DFT results

We ran r²SCAN on HSE06 geometries on Ir(i) in Si (charge 0, spin 1/2, about Cs symmetry, nucleus: Si with 4 Si at 2.35 to 2.37 Å, 3.8 Å from the atom with the most spin, mean of 2 alike) and found that its integrated spin magnetization in the atom's Voronoi volume is 0.017 electrons.